Calculated properties

Calculations on Bi_W in KRbWCl6 (F-43m) (1 in 4) with DFT-PBEsol yield a substitutional energy of -1.1 eV.
Calculations on N_O (site 2 of 5) in ZnPb2SnO5 (P3m1) (1 in 20) with rev-vdW-DF2 yield a substitutional energy of 3.4 eV.
Calculations on Nb_Ti in ordered Zr0.5Ti0.5O2 (C2/m) (1 in 6) with DFT-r2SCAN yield a substitutional energy of 2.0 eV.
Calculations on Pb_Sb (next to 3 Se and 3 Te) in ordered Sb2Se0.5Te2.5 (C2/m) (1 in 12) with DFT-r2SCAN (remark: doubtful: it includes the strain energy of another functional's geometry) yield a substitutional energy of -0.5 eV.
With DFT-PBE, we obtain for As_P (site 1 of 2) in anti-bixbyite magnesium phosphide (1 in 16) (remark: doubtful: it includes the strain energy of another functional's geometry) a substitutional energy of 0.2 eV.
Calculations on Cl substituting for Te (site 4 of 6) in BiSb3Te6 (Cm) (1 in 18) with PET-MAD-S 1.6+D3(BJ) (machine-learned potential) yield a substitutional energy of -0.6 eV.
With SevenNet-l3i5 (machine-learned potential), we obtain for Ga substituting for Cd (site 1 of 3) in CdZnSSe (P3m1) (1 in 9) a substitutional energy of 0.0 eV.
Calculations on Zn substituting for Ga in In3GaP4 (P-43m) (1 in 4) with DFT-r2SCAN (remark: doubtful) yield a substitutional energy of 0.9 eV.
Calculations on B_Si (site 5 of 5) in ordered Ge0.375Si0.625 (P1) (1 in 20) with optB86b-vdW (remark: doubtful: it includes the strain energy of another functional's geometry) yield a substitutional energy of 0.7 eV.
With r2SCAN+D3(BJ)-ATM, we obtain for I_Se in ZrSSe (P3m1) (1 in 9) a substitutional energy of 0.3 eV.
Calculations on B_O in Mg6SnPbO2 (I4/mmm) (1 in 6) with MACE-MPA-0 (machine-learned potential) yield a substitutional energy of 6.9 eV.
With SevenNet-l3i5+D3(BJ) (machine-learned potential), we obtain for S substituting for P in BP (I-4m2) (under +1.6% of biaxial strain in the (001) plane, 1 in 16) a substitutional energy of -0.3 eV.
Calculations on Sb_Ge (site 5 of 6) in ordered Si0.5Ge0.5 (P3m1) (1 in 18) with PET-OMat-S (machine-learned potential) yield a substitutional energy of 0.8 eV.
With DFT-PBEsol, we obtain for Au_Ag in Ti2Ag (I4/mmm) (1 in 9) (remark: doubtful: it includes the strain energy of another functional's geometry) a substitutional energy of -0.9 eV.
With DFT-PBE, we obtain for Sn_Al (4-fold site) in ScAl3C3 (P6_3/mmc) (1 in 24) (remark: doubtful) a substitutional energy of 2.4 eV.
Calculations on Cd_Li in lithium zinc nitride (F-43m) (1 in 16) with PET-OMAD-S (machine-learned potential) yield a substitutional energy of 3.6 eV.
With SevenNet-0 (machine-learned potential), we obtain for La_Mg (site 2 of 2) in Mg2CdZnO4 (Cm) (1 in 8) a substitutional energy of -0.6 eV.
Calculations on Cd_B in behierite (BTaO4) (1 in 6) with DFT-PBEsol yield a substitutional energy of 9.2 eV.
With DFT-PBEsol, we obtain for Ge substituting for Ga (site 2 of 6) in Ga6As5Bi (Cm) (1 in 18) (remark: doubtful: it includes the strain energy of another functional's geometry) a substitutional energy of 0.9 eV.
Calculations on Bi substituting for Te in PbSnSTe (R3m) (1 in 7) with DFT-PBE (remark: doubtful) yield a substitutional energy of 1.2 eV.
With DFT-PBE, we obtain for Ir_Os in OsAgS3 (R3c) (1 in 6) a substitutional energy of -0.4 eV.
With DFT-PBEsol, we obtain for B_C (site 4 of 4) in Sn2Si3C4Ge (Cm) (1 in 12) a substitutional energy of -0.4 eV.
Calculations on Cr substituting for Sn in ilmenite-type MnSnO3 (R-3) (1 in 8) with r2SCAN+rVV10 yield a substitutional energy of -0.9 eV.
With DFT-PBEsol, we obtain for Cd_In in Sc2InN3 (P-3m1) (1 in 8) (remark: doubtful) a substitutional energy of 1.5 eV.
Calculations on P_O (4-fold site) in HInO2 (Pmn2_1) (1 in 16) with DFT-PBE yield a substitutional energy of 5.5 eV.
With BLYP, we obtain for Ta_Nb in rock-salt niobium carbide (Fm-3m) (1 in 16) (remark: doubtful: it includes the strain energy of another functional's geometry) a substitutional energy of -0.1 eV.
With PBE+D3(BJ), we obtain for Au_Cd in Li2CdPb (Fm-3m) (1 in 8) (remark: doubtful: it includes the strain energy of another functional's geometry) a substitutional energy of -0.3 eV.
Calculations on P_C (site 5 of 6) in NbSiC2 (P3m1) (1 in 18) with DFT-r2SCAN yield a substitutional energy of 0.1 eV.
Calculations on Sb substituting for Ge (site 1 of 5) in Si7Ge5N16 (P1) (1 in 5) with PBE+D3 (remark: doubtful: it includes the strain energy of another functional's geometry) yield a substitutional energy of 3.9 eV.
With AM05, we obtain for Ti substituting for Sc in ScAlO3 (R32) (1 in 8) (remark: doubtful: it includes the strain energy of another functional's geometry) a substitutional energy of 2.0 eV.
With DFT-PBE, we obtain for Fe_Pd in PdAu (R-3m) (1 in 16) (remark: doubtful) a substitutional energy of 0.2 eV.
With MACE-MPA-0+D3(BJ) (machine-learned potential), we obtain for Ge_Ga in ordered In0.5Ga0.5Se (P-3m1) (under -1.2% of biaxial strain in the (0001) plane, 1 in 8) a substitutional energy of 0.9 eV.